Simulation summary

r2SCAN meta-GGA gives the (10-11) surface of Sr3Mg2Cu2P4 (P-3m1) (ending in Cu over P, Sr, Mg and P) a surface energy of 0.7 J m-2.

r2SCAN meta-GGA gives the (114) tetragonal HfZrO4 surface (I41/a, #88) (top layer a half-occupied layer of O, then a half-occupied layer of O and HfZr) a surface energy of 1.3 J m-2.

r2SCAN meta-GGA predicts that the (001) orthorhombic TaCoP surface (Pnma, #62) (top layer Ta, then P) has a surface energy of 2.6 J m-2.

r2SCAN meta-GGA gives the (010) orthorhombic HgZnS2 surface (Pmc21, #26) (top layer HgS, then Zn) a surface energy of 0.3 J m-2.